Formula	Symmetry	Method	Result
orthorhombic Zr6Si	Fmmm	r2SCAN meta-GGA	signed distance to the hull of all other phases (positive above) 34 meV per atom; cohesive energy (E_coh) 5.86 eV atom⁻¹
Cu2MnSnO4	C2/m	r²SCAN+U	signed distance to the hull of all other phases (positive above) 50 meV per atom
rhombohedral CuGe3	R-3m	r2SCAN meta-GGA	signed distance to the hull of all other phases (positive above) 41 meV per atom; N(EF) 0.21 per eV per atom
orthorhombic magnesium selenide (MgSe)	Pnma	r2SCAN meta-GGA	signed distance to the hull of all other phases (positive above) 63 meV per atom